{"compound": "BaNb7O9", "space_group": "P4/mmm, #123", "system": "Zn on the Nb site (site 3 of 3), 1/14 substitution", "method": "BEEF-vdW", "density of states N(E) averaged over approximately E_F ± 0.4 eV [states/eV per atom]": 0.311}
{"compound": "hexagonal tungsten disilicide", "space_group": "P6222, #180", "system": "Mg on the W site, 1/9 substitution", "method": "rev-vdW-DF2", "computed HOMO-LUMO gap [eV]": 0.000}
{"compound": "Nb4NiAs", "space_group": "P4/mcc, #124", "method": "PBEsol", "elastic tensor component C33 [GPa]": 332.9, "elastic tensor component C44 [GPa]": 101.2, "Voigt-Reuss-Hill Poisson ratio ν_VRH": 0.290, "polycrystalline longitudinal sound velocity [km/s]": 6.151, "speed of sound (shear waves, polycrystal) [km/s]": 3.343, "elastic-constant Debye temperature T_D [K]": 441.2}
{"compound": "CsLi5Bi2", "space_group": "P3m1", "method": "TASK", "electron band mass [m0]": 0.24}
{"compound": "clinopyroxene CaFeGe2O6", "system": "(0 0 1) face, 10.4 Å thick layer", "method": "PBEsol", "E_vac − E_CBM [eV]": 3.2}
{"compound": "HfIr2In", "space_group": "I4/mmm", "method": "PET-MAD-S 1.6 (machine-learned potential)", "lowest Γ-point phonon frequency excluding acoustic modes (imaginary reported as negative) [cm⁻¹]": 118.4}
{"compound": "CsK3V4N8", "space_group": "P-4m2, #115", "method": "MACE-MPA-0 (machine-learned potential)", "heat of formation [eV atom⁻¹]": -0.8}
{"compound": "Ba2Pt2Au2BiAsSb2", "space_group": "Pm, #6", "method": "PET-OMat-S (machine-learned potential)", "heat of formation [eV atom⁻¹]": -0.7}
{"compound": "Cd4HgSe2Te3", "space_group": "R3m, #160", "system": "(0 1 0) face, 6.7 Å thick layer", "method": "SG4", "E_vac − E_VBM [eV]": 5.2}
{"compound": "FeIr4ZnGa2", "space_group": "P4/mmm, #123", "system": "neutral N interstitial, 32-atom host supercell, chemical potentials taken from the elemental phases", "method": "r2SCAN", "formation enthalpy [eV]": 3.6}
{"compound": "Pd5Cd", "space_group": "C2/m, #12", "method": "PBEsol", "elastic-constant Debye temperature T_D [K]": 294.3}
{"compound": "Sc6CuTeSe", "space_group": "P-6", "method": "LAK", "remark": "doubtful: it includes the strain energy of another functional's geometry", "energy relative to the composition-weighted average of Sc6CuTe2 and Sc6CuSe2 in their P-62m forms [meV atom⁻¹]": 3.863}
{"compound": "CsCl-type CaPd", "space_group": "Pm-3m", "system": "neutral H interstitial, 32-atom cell", "method": "PBEsol", "density of states N(E) averaged over approximately E_F ± 0.4 eV [states/eV per atom]": 0.365}
{"compound": "BeZn2STe2", "space_group": "P63mc, #186", "system": "(10-10) face, 6.9 Å thick layer", "method": "HSE06", "average nearest-neighbor distance [angstrom]": 2.330, "vertical distance between the film's topmost and bottommost nuclei [angstrom]": 5.377, "minimum distance between any two atoms [angstrom]": 1.958}
{"compound": "TiPtSi", "space_group": "P63mc, #186", "system": "neutral antisite Ti on the Si sublattice, simulation box of 36 atoms", "method": "r2SCAN+SOC", "density of states N(E) averaged over approximately E_F ± 0.4 eV [states/eV per atom]": 0.493}
{"compound": "TaSnSe4", "space_group": "C2/m, #12", "method": "rVV10", "remark": "without LO-TO splitting", "highest-frequency Γ mode without LO–TO splitting [cm⁻¹]": 200}
{"compound": "CaSb", "space_group": "R3m, #160", "system": "(11-20) face, 9.7 Å thick layer", "method": "HSE06", "E_vac − E_VBM [eV]": 4.0}
{"compound": "La6SnSb", "space_group": "P4/mmm, #123", "system": "neutral Sn-site vacancy, simulation box of 32 atoms", "method": "r2SCAN", "average nearest-neighbor outward relaxation at the defect site [angstrom]": 0.097, "largest atomic shift in the host crystal [angstrom]": 0.103}
{"compound": "BaAg3In4", "space_group": "P4/mmm, #123", "method": "r2SCAN+SOC", "remark": "doubtful: it includes the strain energy of another functional's geometry", "heat of formation [eV atom⁻¹]": -0.3}
{"compound": "Co2RhAg2Al5", "space_group": "Amm2, #38", "method": "MACE-MPA-0 (machine-learned potential)", "remark": "doubtful: it relaxed to a cell whose proportions differ from the given one's by over 8%", "heat of formation [eV atom⁻¹]": -0.4}
{"compound": "ordered Cd0.8Zn0.2Te", "space_group": "Cm, #8", "system": "(0 1 0) face, 9.0 Å thick layer", "method": "PBEsol", "surface formation energy [J/m^2]": 0.3}
{"compound": "ZnVAlO4", "space_group": "Imma, #74", "system": "neutral antisite Al on the Zn sublattice, simulation box of 28 atoms", "method": "r2SCAN", "average nearest-neighbor outward relaxation at the defect site [angstrom]": -0.152, "largest atomic shift in the host crystal [angstrom]": 0.161}
{"compound": "Sc4GaAl3N8", "space_group": "Cm, #8", "system": "neutral H interstitial, 32-atom host supercell, chemical potentials taken from the elemental phases", "method": "r2SCAN", "formation enthalpy [eV]": 2.0}
{"compound": "platinum monosulfide", "space_group": "P42/m, #84", "system": "Ru on the Pt site (site 3 of 3), dopant: Ru, 6.25%", "method": "HSE06", "computed largest energy gap near the Fermi level [eV]": 1.074, "computed HOMO-LUMO gap [eV]": 1.074, "measured": "PtS (tetragonal, B17, P42/mmc): band gap 0.64 eV (polycrystal, thermal gap, p-type)"}